{"formula": "orthorhombic HfTiZr2O8", "sg": "C222", "xc": "r2SCAN meta-GGA", "remark": "doubtful: the cell and its end members may not have kept one structure", "energy of mixing from HfZrO4 and TiZrO4 in the I-4m2 structure [meV/atom]": 3.928}